{"compound": "initially bare ZrN(100), after adsorbing 1.2 O per nm²", "system": "removal of one surface atom as NO(g), 0.84 nm² cell", "method": "rev-vdW-DF2//r2SCAN+rVV10", "remark": "not checked against measurements; a rebuilt layer, which a real surface needn't reach; an upper bound", "removal energy at the easiest site found, with any ligands taken from the surface [eV]": 7.76}
{"compound": "amorphous 1:1:4 indium-gallium-zinc oxide", "system": "O atom (bonded to 4 Zn; 3.53 Å from the defect) at interstitial H (charge -1; as a hydroxyl; nearest metals Zn at 2.3 Å, Zn at 2.5 Å, Zn at 2.5 Å, Zn at 2.6 Å and Ga at 2.9 Å)", "method": "LAK on r2SCAN geometries", "remark": "such values missed their lab check; a learned potential made the glass; it may ionize in a larger cell; metals trap two of the electrons, and in HSE06 such forms are almost never as stable as charge +1; includes a lasting rearrangement of the glass; the sign means little, as η is near 1", "¹⁷O quadrupolar coupling constant C_Q [MHz]": 1.78}
{"compound": "alpha-GaN", "system": "Fe_{Ga}–Ca_{Ga} center, charge 0, spin 2, about Cs symmetry, nucleus: Fe with 4 N at 1.82 to 1.95 Å, part of the defect and with the most spin", "method": "DFT-HSE06", "remark": "transition-metal guests' couplings missed their lab check; the orbital term is left out, and may be large", "isotropic component of the ⁵⁷Fe A tensor [MHz]": -14.0, "anisotropic ⁵⁷Fe hyperfine coupling constant b (A∥ = a + 2b) [MHz]": -1.48}
{"compound": "cubic CHf", "space_group": "Fm-3m", "system": "Sb_{C} defect, element-rich limits at μi = μi(pure element) or where a vacancy formation energy reaches zero, other compounds neglected", "method": "DFT-r2SCAN", "remark": "not checked against measurements", "solution energy of Sb under Hf-rich conditions, relative to bulk Sb [eV]": 4.83, "solution energy of Sb under C-rich conditions, relative to bulk Sb [eV]": 6.28}
{"compound": "Pb-doped InGaZnO4 (R3m, 11.1% of Zn sites substituted, 1.4×10²¹ cm⁻³)", "system": "Ga/Zn layer-ordered crystal, periodic neutral dopants, pristine r2SCAN cell, no SOC", "method": "DFT-r2SCAN", "remark": "not checked against measurements; one dopant per cell can't show mixed charge states", "no. of free carriers per dopant (host conduction or valence band)": 0.00}
{"compound": "AlHI2 adsorbed on Al-terminated Ni2Al3(10-11)", "method": "detailed balance with unit sticking on rev-vdW-DF2", "remark": "this method missed its lab check on binding energies", "base-10 logarithm of the desorption rate constant in s⁻¹ at 200 °C": -11.0, "base-10 logarithm of the desorption rate constant in s⁻¹ at 300 °C": -6.1, "base-10 logarithm of the desorption rate constant in s⁻¹ at 400 °C": -2.8}
{"compound": "HfZrO4", "space_group": "P21", "system": "Rh on Hf's site, an ordered alloy", "method": "DFT-HSE06", "remark": "less sure for a partly filled d or f shell; the host's gap may be too narrow", "double acceptor level (1−/2−) above Ev [eV]": 3.60, "double acceptor level (1−/2−) below Ec [eV]": 2.14, "triple acceptor level (2−/3−) above Ev [eV]": 4.17, "triple acceptor level (2−/3−) below Ec [eV]": 1.57}
{"compound": "cubic AlMo3", "space_group": "Pm-3n", "system": "vacancy-mediated migration of Ga, begun from Ga on an Mo site and an Mo vacancy, lowest pair configuration with Ga relocated to an Al site", "method": "PBEsol on r2SCAN geometries", "remark": "the same calculation in r2SCAN missed its lab check; an upper bound", "extrinsic diffusion activation energy (fixed vacancy concentration) [eV]": 2.25}